DFT results

Task: estimate the transition-state theory on r²SCAN+rVV10 result for the reaction SiH2(NEt2)2 → SiH2(NEt2)* + NEt2* (SiH2(NEt2)2 = bis(diethylamino)silane) at a full inhibitor layer of butanethiol (bound by BuSH → C4H9S* + ½ H2; 6.1 per nm²) on W (110), bare (1.48 nm² cell, gas at 10 Pa) (remark: not checked against measurements; from a constrained structure, not a true saddle; the inhibitors move aside, over an unknown barrier; with estimated vibrations).
Answer: Arrhenius activation energy Ea with the adsorbed state as initial state, T = 250 °C 8.46 eV, base-10 logarithm of the Arrhenius A factor for reaction from the adsorbed precursor state in s⁻¹ at 250 °C 12.2, log10 of the first-order rate constant for reaction of the adsorbed species, in s⁻¹, at 250 °C -69.2 and log10 of the reactive sticking coefficient at 250 °C -84.7

Task: estimate the transition-state theory on rev-vdW-DF2//r²SCAN+rVV10 result for MoCl5 adsorbed on a full inhibitor layer of 2,2,6,6-tetramethyl-3,5-heptanedione (enol) (bound by Hthd → C11H19O2* + ½ H2; 1.7 per nm²) on bare TiN(100) (1.78 nm² cell, gas at 10 Pa) (remark: not checked against measurements; with estimated vibrations).
Answer: base-10 logarithm of the equilibrium fractional coverage of the intact adsorbate at 400 °C, without reactions 0.0

Task: estimate the transition-state theory on rev-vdW-DF2//r²SCAN+rVV10 result for the reaction O-[C4H12NSi]* + HfI4 → O-HfI3* + [C4H12NSi]I at a full inhibitor layer of bis(dimethylamino)dimethylsilane (bound by SiMe2(NMe2)2 + H* → SiC4H12N* + C2H7N; 1.7 per nm²), less one molecule per cell, on a-HfO2 with a surface OH coverage of 6.7 per nm² (1.19 nm² cell, gas at 10 Pa) (remark: not checked against measurements; one patch of a glass that a learned potential made; with estimated vibrations).
Answer: log10 of the net rate per site in s⁻¹ at 150 °C, ignoring competing reactions -5.8, log10 of the net rate per site in s⁻¹ at 250 °C, ignoring competing reactions -5.1 and log10 of the net rate per site in s⁻¹ at 350 °C, ignoring competing reactions -4.6

Task: estimate the transition-state theory on r²SCAN+rVV10 result for the reaction [C6H6N]* + Ru(EtCp)(dmpd) → dmpd* + [C6H6N]Ru(EtCp) (Ru(EtCp)(dmpd) = (2,4-dimethylpentadienyl)(ethylcyclopentadienyl)ruthenium) at a full inhibitor layer of aniline (bound by aniline → C6H6N* + ½ H2; 5.4 per nm²), less one molecule per cell, on Cu (111), bare (1.48 nm² cell, gas at 10 Pa) (remark: not checked against measurements; a higher saddle may lie on the way; a surface atom is drawn up, over an unknown barrier; no saddle was found; the products lie above the transition state; with estimated vibrations).
Answer: log10 of the net rate per site in s⁻¹ at 150 °C, ignoring competing reactions -52.4, log10 of the net rate per site in s⁻¹ at 250 °C, ignoring competing reactions -42.1 and log10 of the net rate per site in s⁻¹ at 350 °C, ignoring competing reactions -35.1

Task: estimate the transition-state theory on HSE06-D3(BJ)//r²SCAN+rVV10 result for the reaction [C4H9S]* + Ru(EtCp)2 → EtCp* + [C4H9S]Ru(EtCp) (Ru(EtCp)2 = bis(ethylcyclopentadienyl)ruthenium) at a full inhibitor layer of butanethiol (bound by BuSH → C4H9S* + H*; 0.7 per nm²) on amorphous SiO2 after drying, with exposed, strained Si and a free OH coverage of 1.4 per nm² (1.45 nm² cell, gas at 10 Pa) (remark: not checked against measurements; from a constrained structure, not a true saddle; one patch of a glass that a learned potential made; the slab has a lower form; with estimated vibrations).
Answer: log10 of the first-order rate constant for reaction of the adsorbed species, in s⁻¹, at 250 °C -20.6

Task: estimate the transition-state theory on optB88-vdW//r²SCAN+rVV10 result for the reaction Ru(C5H5)(C5H4)* + H2 → RuH(C5H4)* + CpH on wurtzite CoO(0001) with 5.7 bridging OH per nm² (a model of cobalt's native oxide), carrying the product of RuCp2 → C10H9Ru* + H* (by C-H scission, and then H2O leaves to the gas, taking the surface's OH with it) (1.40 nm² cell, gas at 10 Pa) (remark: not checked against measurements; the precursor's own reaction is doubtful; this method nearly closes the oxide's gap).
Answer: log10 of the net rate per site in s⁻¹ at 150 °C, ignoring competing reactions -22.1, log10 of the net rate per site in s⁻¹ at 250 °C, ignoring competing reactions -16.4, log10 of the net rate per site in s⁻¹ at 350 °C, ignoring competing reactions -12.6 and log10 of the net rate per site in s⁻¹ at 450 °C, ignoring competing reactions -10.0

Q: What does transition-state theory on r²SCAN+rVV10 give for the reaction C3H10NSi* → CH3* + C2H7NSi* at a full inhibitor layer of hexamethyldisilazane (bound by SiMe3(NHSiMe3) → SiC3H10N* + SiC3H9*; 1.3 per nm²) on bare Mo(110) (1.54 nm² cell) (remark: this method missed its lab check on layers' densities and losses; with estimated vibrations)?
A: The Arrhenius parameter Ea for the forward rate constant at 250 °C is 0.78 eV, the common logarithm of the preexponential factor (in s⁻¹) of the forward rate constant at 250 °C is 12.5, the 250 °C rate constant in the forward direction, as log10(k/s⁻¹) is 4.9 and the log₁₀ of the forward reaction rate per surface site (s⁻¹) at 250 °C, back reaction ignored is 4.9.

Q: What does transition-state theory on rev-vdW-DF2//r²SCAN+rVV10 give for the reaction [C2H5O]* + HfCl4 → Cl* + [C2H5O]HfCl3 at a full inhibitor layer of ethanol (bound by EtOH → C2H5O* + ½ H2; 5.4 per nm²), less one molecule per cell, on Co (0001), bare (1.47 nm² cell, gas at 10 Pa) (remark: not checked against measurements; from a constrained structure, not a true saddle; other bonds change too; the reference layer relaxed to a lower form; the top may be a constrained point on the way into the layer; with estimated vibrations)?
A: The log10 of the net rate per site in s⁻¹ at 150 °C, ignoring competing reactions is -2.3, the log10 of the net rate per site in s⁻¹ at 250 °C, ignoring competing reactions is -1.9 and the log10 of the net rate per site in s⁻¹ at 350 °C, ignoring competing reactions is -1.6.

Task: estimate the transition-state theory on rev-vdW-DF2//r²SCAN+rVV10 result for the reaction O-H* + Ru(tmm)(CO)3 → O-Ru(CO)3(tmm·H)* (Ru(tmm)(CO)3 = tricarbonyl(trimethylenemethane)ruthenium) at a full inhibitor layer of aniline (bound by aniline + OH* → C6H6N* + H2O; 2.7 per nm²) on amorphous MoO3 with an OH density of 4.1 nm⁻², as a model of native Mo oxide (1.46 nm² cell, gas at 10 Pa) (remark: not checked against measurements; a structure isn't fully relaxed; a surface atom is drawn up, over an unknown barrier; from a constrained structure, not a true saddle; one patch of a glass that a learned potential made; the product can fall back, so it assumes a further step that takes 1 s; with estimated vibrations).
Answer: log10 of the net rate per site in s⁻¹ at 150 °C, ignoring competing reactions -16.8, log10 of the net rate per site in s⁻¹ at 250 °C, ignoring competing reactions -16.1 and log10 of the net rate per site in s⁻¹ at 350 °C, ignoring competing reactions -15.7

Q: What does optB88-vdW//r²SCAN+rVV10 give for the reaction Si-H* + MoCl5 → Si-Cl* + MoHCl4 on 4H-SiC(0001), with one H on each top Si atom (0.98 nm² cell) (remark: r2SCAN+rVV10 missed its lab check on barriers; on the hexagonally stacked one of this polytype's two terraces)?
A: The activation barrier relative to the adsorbed state is 1.43 eV and the energy of the transition state with respect to the separated reactants is 0.94 eV.

Task: estimate the RPBE//r²SCAN+rVV10 result for a full inhibitor layer of octylphosphonic acid (bound by OctPO3H2 → PC8H18O3* + ½ H2) on Ru (0001), bare (1.57 nm² cell, 5.7 molecules per nm²) (remark: r2SCAN+rVV10 missed its lab check on layers' densities and losses).
Answer: mean energy of reaction per molecule 0.50 eV

Task: estimate the HSE06-D3(BJ)//r²SCAN+rVV10 result for the reaction RuCp2 → Ru(C5H5)* + C5H5* (RuCp2 = bis(cyclopentadienyl)ruthenium) on clean a-Al2O3 surface (1.11 nm² cell) (remark: r2SCAN+rVV10 missed its lab check on barriers; a lower path may exist; includes a rearrangement of the surface; one patch of a glass that a learned potential made).
Answer: activation barrier relative to the adsorbed state 2.66 eV

Q: What does r²SCAN+rVV10 give for the reaction C4H9S* → C4H9* + S* at a full inhibitor layer of butanethiol (bound by BuSH → C4H9S* + ½ H2; 6.5 per nm²) on clean (110) surface of NiAl (0.92 nm² cell)?
A: The dTS(S–C) of the bond cleaved in the reaction is 2.31 angstrom, the lower limit of the transition-state imaginary frequency is 267 cm^-1 and the zero-point vibrational energy correction to the reaction barrier is -0.06 eV.

Task: estimate the transition-state theory on rev-vdW-DF2//r²SCAN+rVV10 result for the reaction Hf(NMe2)4 → Hf(NMe2)3* + NMe2* (Hf(NMe2)4 = tetrakis(dimethylamido)hafnium) at a full inhibitor layer of aniline (bound by aniline → C6H6N* + ½ H2; 3.9 per nm²), less one molecule per cell, on bare TaN(100), cubic phase, distorted (1.54 nm² cell, gas at 10 Pa) (remark: not checked against measurements; a structure isn't fully relaxed; an upper limit; from a constrained structure, not a true saddle; its electronic state is in doubt; the ideal slab's distortion is peculiar to this cell; the true top may be higher; with estimated vibrations).
Answer: log10 of the first-order rate constant for reaction of the adsorbed species, in s⁻¹, at 250 °C -23.7

Task: estimate the rev-vdW-DF2//r²SCAN+rVV10 result for the reaction O-H* + MoCp2H2 → O-MoH2(C5H5)* + CpH (MoCp2H2 = bis(cyclopentadienyl)dihydridomolybdenum) on a-Ta2O5 with a surface OH coverage of 4.7 per nm² (1.27 nm² cell) (remark: not checked against measurements; one patch of a glass that a learned potential made; the slab has a lower form).
Answer: reaction energy with the products still adsorbed, referenced to the separated reactants -0.28 eV, reaction energy between isolated reactants and isolated products 1.01 eV, ΔE_rxn (separated reactants → separated products, surface annealed) 0.90 eV and desorption energy of the gaseous by-product 1.29 eV